{"compound": "Al2PbSnO6", "space_group": "No. 25", "system": "keeping the Sc2PbSnO6 lattice", "method": "DFT-PBEsol", "calculated VBM–CBM gap [eV]": 0.67}
{"compound": "La3Sc2N5", "space_group": "No. 12", "system": "biaxial ε∥ = +1.5%, (001) plane", "method": "DFT-PBEsol", "lattice parameter a [Å]": 11.96, "lattice parameter b [Å]": 3.520, "c lattice constant [Å]": 8.562, "mass density [g/cc]": 6.137, "average nearest-neighbor distance [Å]": 2.338, "smallest first-neighbour distance of scandium [Å]": 2.182}
{"compound": "TaWCN", "space_group": "No. 25", "system": "-1.5% uniaxial deformation along [001]", "method": "rev-vdW-DF2", "cell volume per atom [Å³ per atom]": 10.5}
{"compound": "AlB4N5", "space_group": "No. 160", "system": "biaxial ε∥ = +1%, (10-10) plane", "method": "GFN1-xTB (tight binding)", "cell volume per atom [Å³ per atom]": 7.0}
{"compound": "CuInCl4", "space_group": "No. 10", "system": "under 4 GPa pressure", "method": "B3LYP", "calculated lowest direct bandgap [eV]": 2.526}
{"compound": "Mg7Ta", "space_group": "No. 225", "method": "DFT-PBE", "longitudinal sound velocity vl (polycrystalline) [km s⁻¹]": 5.161, "polycrystalline transverse sound velocity [km s⁻¹]": 2.929, "ΘD (elastic) [K]": 351.0}
{"compound": "MnFePtNi5", "space_group": "No. 47", "method": "DFT-PBE", "total magnetic moment per atom [μB per atom]": 1.25}
{"compound": "Ca3Ag3PAs2", "space_group": "P-6", "method": "AM05", "remark": "doubtful: it includes the strain energy of another functional's geometry", "enthalpy of formation [eV atom⁻¹]": -0.78}
{"compound": "AlB3N2As2", "space_group": "No. 160", "method": "DFT-PBEsol", "cell volume per atom [Å³ per atom]": 11.1}
{"compound": "B1 hafnium nitride", "method": "DFT-PBEsol", "enthalpy of formation [eV atom⁻¹]": -1.95, "lab value": "formation enthalpy -369.4 kJ/mol (NaCl type)"}
{"compound": "ordered HfGe0.5Si0.5O4", "space_group": "No. 82", "method": "DFT-r2SCAN", "average electron effective mass [m_0]": 1.36}
{"compound": "CrTiCN", "space_group": "No. 160", "system": "biaxial ε∥ = -1%, (0001) plane", "method": "DFT-PBEsol", "remark": "doubtful", "total magnetic moment per atom [μB per atom]": 0.29}
{"compound": "SiO2", "space_group": "P6222", "method": "DFT-r2SCAN", "lattice parameter a [Å]": 5.062, "c lattice constant [Å]": 5.544, "mass density [g/cc]": 2.433, "average nearest-neighbor distance [Å]": 1.609, "smallest first-neighbour distance of silicon [Å]": 1.609, "maximum first-shell bond length around silicon [Å]": 1.609, "lab value": "a = 5.01, c = 5.47 Å (high quartz (hexagonal), high-temperature form), density 2.533 g/cm³ (high quartz (hexagonal, called α in source), high-temperature form)"}
{"compound": "LiDyPCl", "space_group": "No. 160", "method": "PBE+D3(BJ)", "cell volume per atom [Å³ per atom]": 21.2}
{"compound": "LaCuOTe (lanthanum copper oxytelluride)", "space_group": "No. 129", "method": "DFT-PBE", "calculated VBM–CBM gap [eV]": 1.11, "lab value": "band gap 2.31 eV (P4/nmm, 298 K, bulk)"}
{"compound": "PbHfO2S", "space_group": "P4/mmm", "method": "DFT-PBE", "enthalpy of formation [eV atom⁻¹]": -1.97}